DFT results

| compound | space group | theory | formation enthalpy [eV per atom] | measured |
|---|---|---|---|---|
| triclinic CuO4W | - | DFT (r2SCAN) | -1.79 | formation enthalpy -1105 kJ/mol (298 K) |
| Ba2NNbO3 | No. 63 | DFT (r2SCAN) | -2.66 | - |
| AsSe3Si | No. 148 | r2SCAN+rVV10 | -0.28 | - |
| Al2MgS2Se2 | No. 166 | DFT (r2SCAN) | -1.28 | - |
| PTaV | No. 62 | DFT (r2SCAN) | -0.91 | - |
| Mn4OF6 | P42/nmc | r2SCAN+U | -2.77 | - |
| C8F12PtS4 | No. 14 | r2SCAN+D4 | -1.10 | - |
| NpO2 | Fm-3m | DFT (r2SCAN) | -3.69 | formation enthalpy -256.7 kcal/mol (298 K, oxygen bomb calorimetry) |